Calculated properties

Q: What does r2SCAN meta-GGA give for Ba2Ge5Si3O18 (P-6)?
A: The density-of-states mass of conduction electrons is 0.49 mₑ, the CB effective density of states at 300 K is 8.7e+18 cm^-3, the energy of the next conduction band above the lowest one is 1.61 eV, the effective mass of holes is 3.7 mₑ, the valence-band density-of-states effective mass is 7.6 mₑ and the 300 K effective density of valence-band states NV is 5.3e+20 cm^-3.

Q: What does r2SCAN meta-GGA give for WPdAu (P4/nmm)?
A: The hyperbolic window width is 0.00 eV and the mean interband ε″ (800–2500 nm) is 45.